Computed values

| crystal | space group | case | functional | remark | result |
|---|---|---|---|---|---|
| Sc3InAl4N8 | Pm | - | HSE | - | calculated widest gap near the Fermi level 3.931 eV; calculated gap between filled and empty levels 3.931 eV |
| titanium(II) selenide (TiSe) | - | thin film exposing the (11-20) face, thickness ≈ 8 Å, S substituted for the outermost Se | GGA-PBEsol | - | work function 3.60 eV |
| CdAl4As4Se | R3m | - | GGA-PBEsol | - | elastic constant C33 132.1 GPa; elastic constant C44 28.35 GPa; Poisson's ratio (Hill average) 0.289; longitudinal speed of sound in a polycrystal 5.173 km/s; transverse speed of sound in a polycrystal 2.818 km/s; elastic Debye temperature 325.7 K |
| Ir3Ni5 | Cmmm | - | vdW-DF-C09 | - | density of states within about 0.4 eV of the Fermi level 1.553 states/eV per atom |
| CuZn3Ga(100) slab | Cmcm | 8.6 Å thick film | r2SCAN+D3(BJ)-ATM | doubtful: it includes the strain energy of another functional's geometry | surface energy 1.11 J/m2 |
| NiCu2Sn4(10-11) slab | R-3m | 10.8 Å thick film | r2SCAN+rVV10 | - | work function 4.47 eV |
| trinickel silicide (Ni3Si) | Pm-3m | (311) face, 6.3 Å thick film | LDA | - | density of states within about 0.2 eV of the Fermi level 0.939 states/eV per atom |
| Ti5Sn3 | P63/mcm | Mn(Ti) center (15-fold site), 1 in every 20 substituted | GGA-PBEsol | - | substitution energy 1.34 eV |
| Cu2CrS4 | - | neutral V(Cu) center in a sheet, supercell size: 28 atoms | vdW-DF2 | doubtful | net spin moment of the cell 0.988 μB |
| coesite (SiO2) | C2/c | Bi substituting for Si (site 2 of 2), 1 in 8 | LDA | doubtful: it includes the strain energy of another functional's geometry | substitution energy 7.74 eV |
| ScZr2Ni2 | P4/mbm | - | MS0 | doubtful: it includes the strain energy of another functional's geometry | formation energy -0.36 eV/atom |
| SrIrCuZn | R3m | neutral Ir-on-Zn antisite, 32-atom cell, from the pure elements | r2SCAN+SOC | doubtful: it includes the strain energy of another functional's geometry | formation energy 0.09 eV |
| Ag2ZnIn2S5 | Cm | (010) surface, 7.9 Å film | HSE | - | calculated band gap 2.04 eV |
| La2Ni3IrGe4 | Cmm2 | As(Ge) center (next to 2 Ir and 2 Ni), 1 in every 12 substituted | r²SCAN | - | lattice constant a 6.016 Å; lattice constant b 6.055 Å; lattice constant c 9.679 Å; mean distance from the doped site to its 4 nearest neighbours 2.444 Å; change in volume per atom 0.091 % |
| Ba4GeP | Fddd | - | r²SCAN | - | density of states within about 0.4 eV of the Fermi level 0.521 states/eV per atom |
| Sr3MnN3 | P63/m | - | vdW-DF | - | net magnetic moment 0.16 μB/atom |